First-principles data

NiRu2Mo (P-6m2) / HSEsol / compression modulus: 302 GPa